Computed values

tetragonal MgCo₂Al₃ (#123), on the lattice of MgRu2Al3 by WC => density of states within about 0.2 eV of the Fermi level 0.430 states/eV per atom, spin polarisation near the Fermi level -3.64 %, largest spin moment on one atom 0.622 μB